LAK on r2SCAN geometries gives an In atom (neighbours O at 2.06, 2.11, 2.16, 2.16 and 2.32 Å; nearest metal In at 3.08 Å; 2.2 Å from the defect) at an O vacancy (charge +1; the missing O was bonded to 3 In and 1 Zn; nearest metals In at 2.2 Å, In at 2.3 Å, Zn at 2.6 Å, In at 2.6 Å and Ga at 3.3 Å) in amorphous phase of In-Ga-Zn-O with 4:1:1 cation stoichiometry (remark: not checked against measurements; a learned potential made the glass; it may ionize in a larger cell; the isotropic part lacks core polarization; this form is never the stable one in HSE06) an a_iso(¹¹⁵In) of 645 MHz, an A_min(¹¹⁵In) (hyperfine principal value of smallest magnitude) of 618 MHz, a ¹¹⁵In hyperfine interaction along the principal axis of second-strongest coupling of 619 MHz and a ¹¹⁵In HFCC (largest-magnitude principal component) of 698 MHz.
HSE06-D3//r2SCAN+rVV10 gives adsorbed HBr on fluorinated monoclinic-phase HfO2(001) with a bridging F density of 7.6 nm⁻² (coverage 0.95 per nm², reacted: split into Br (on Hf) and H (on O), 1 Br-H bond opened) (remark: not checked against measurements; one of several forms of this termination; the surface is metastable, as it has a lower form; other products may be lower) a ΔE_ads, reactive, from the gas phase (exothermic < 0) of -1.51 eV.
RPBE gives H interstitial at the Σ3 (112)[1-10] symmetric tilt grain boundary in CsCl-type IrAl (one impurity atom per 0.88 nm²) (remark: not checked against measurements) an effect of solute on work of separation, per solute atom, Rice-Wang (positive = cohesion-enhancing, negative = embrittling), without solute rearrangement to other surface sites of -1.16 eV.
ωB97M-V/C-PCM//B3LYP-D4 predicts that the aqueous cleavage of the Ge-Ge bond of Ge(OH)3-GeH3 (a cluster model of germanium) by HF (3 further explicit waters, etchant at 1 mol/L, associative path) (remark: this method missed its lab check; in ωB97M-V/SMD it lies below a neighboring minimum, so is no barrier from that side) has an activation free energy ΔG‡ from the isolated reactants to TS1 at 25 °C (H transfer with formation of the Ge-F bond) of 37.2 kJ/mol, a Gibbs free energy of TS2 (Ge–Ge bond cleavage) relative to the separated reactants at 25 °C of 155.3 kJ/mol and a ΔG(TS3, H transfer) vs. separated reactants at 25 °C of 143.5 kJ/mol.
PBE0-D3(BJ)/SMD//B3LYP-D4 with no outer waters predicts that the aqueous equilibrium [Co(H2O)6]³⁺ + C2H7NO ⇌ [Co(C2H7NO)(H2O)4]³⁺ + 2 H2O (ligand, in any protonation state: ethanolamine) (remark: the same calculation in ωB97M-V/SMD missed its lab check; the method's mean absolute error on like measurements is 8.8 log units) has a log10 K_assoc at T = 25 °C of 17.0.
PBE0-D3(BJ) gives gaseous V(NtBu)(NEt2)3 an electric dipole moment of 0.41 D, an energy of the highest occupied molecular orbital of -5.66 eV, a computed frontier orbital energy gap of 4.79 eV, an E_ZPE of 1429.5 kJ/mol, a molar entropy under standard conditions of pressure, 298 K of 772 J/(mol K) and a harmonic vibrational frequency of the most intense IR band of 1312 cm-1.
r2SCAN ΔSCF predicts that an O atom (neighbours Ga at 1.80 Å (which has 4 O), Zn at 1.92 Å (4 O), Zn at 1.94 Å (2 O); 2.68 Å from the defect) at an O vacancy (charge 0; the missing O was bonded to 1 Ga and 2 Zn; nearest metals Zn at 1.4 Å, Zn at 1.6 Å, Ga at 1.6 Å, Zn at 3.5 Å and Ga at 3.6 Å) in reduced-density amorphous InGaZnO4 (ρ = 5.24 g cm⁻³) (remark: not checked against measurements; a learned potential made the glass) has an O 1s chemical shift in binding energy, referenced to the average of all O sites in the defect-free film of -0.07 eV.
ωB97M-V//PBE0-D3(BJ) gives the gas-phase reaction Al(CH3)2F → Al(CH2)F + CH4 (remark: not checked against measurements; the program warned about an electronic state) an enthalpy of reaction at 298 K of 301.4 kJ/mol.
r2SCAN+rVV10 gives an In atom (in CH3In; bonded to C, and to 3 Rh of the surface) of reacted InMe3 (split into CH3In (on Rh) and 2 × CH3 (on Rh)) on bare Rh(111) surface (θ = 1.01 nm⁻²) (remark: other products may be lower) a bond length d(In-C) of 2.15 Å, a minimum adsorbate–substrate bond length d(In–Rh) of 2.64 Å, a d_max(In–Rh) to the surface of 2.69 Å and a vertical offset Δz from the highest non-H atom of the pre-adsorption surface of 2.2 Å.
RPBE ΔSCF on r2SCAN+rVV10 geometries predicts that a surface Ru atom (bonded to 9 Ru, and to N of the adsorbate; 0.1 Å above the adsorbate-free surface's top heavy atom; one of 2 alike) beside the adsorbed product of the step SiMe3(NMe2) → SiMe3* + NMe2* on bare Ru(0001) surface (θ = 0.99 nm⁻²) (remark: its lab check passed, but had no case like this; the product may have lower forms) has a Ru 3d5/2 core-level binding energy (CLBE, Fermi-level reference, aligned to one measured peak) of 279.81 eV and a binding energy offset of the ruthenium 3d5/2 photoemission peak from the substrate's own peak of -0.19 eV.
B2GP-PLYP-D3(BJ)//ωB97X-D3(BJ) predicts that the gas-phase dissociative electron attachment e⁻ + CuCp(CNMe) → Cu(CNMe) + Cp⁻ (CNMe: methyl isocyanide) (remark: not checked against measurements) has a thermochemical reaction threshold ΔE(0 K) of 2.11 eV.
DFT-r2SCAN predicts that an O atom (bonded to 1 In, 1 Ga and 1 Zn; 2.71 Å from the defect) at interstitial H (charge +1; as a hydroxyl; nearest metals Zn at 2.5 Å, In at 2.5 Å, Zn at 2.8 Å, In at 2.8 Å and Zn at 2.8 Å) in amorphous phase of In-Ga-Zn-O with 1:3:6 cation stoichiometry (remark: not checked against measurements; a learned potential made the glass; without the cell's charged background, about 0.2 eV higher per unit of positive charge; with the core hole its sign may differ) has an initial-state oxygen 1s core-electron binding energy minus its mean value in the film without defects of -0.64 eV and an initial-state O 1s core-level shift (CLS) from the same atom's binding energy in the pristine structure of -0.01 eV.